Simulation summary

Sc4GaS2 (Cmcm) | r2SCAN | n(Sc 3d) per atom summed over filled states 1.9 | normalized first moment of the occupied Sc 3d projected density of states about EF -2.28 eV | n(Ga 4s) per atom summed over filled states 1.3 | normalized first moment of the occupied Ga 4s projected density of states about EF -6.27 eV | n(Ga 4p) per atom summed over filled states 2.8 | normalized first moment of the occupied Ga 4p projected density of states about EF -1.68 eV
Rb2NaTlBr4 (P2/m) | r2SCAN+rVV10 shifted to the HSE06 gap | refractive index at 589 nm nearly normal to the bc plane 1.80 | refractive index n along [010] at λ = 589 nm 1.81 | principal refractive index at 589 nm (axis inclined 9° to c) 1.83
Sr5RhAu2 (C2/c, No. 15) | r2SCAN | worst-axis ρ0λ 54.2 ×10⁻¹⁶ Ω m²
La2GeWO8 (I-4) | r2SCAN | electron effective mass 3.00 m0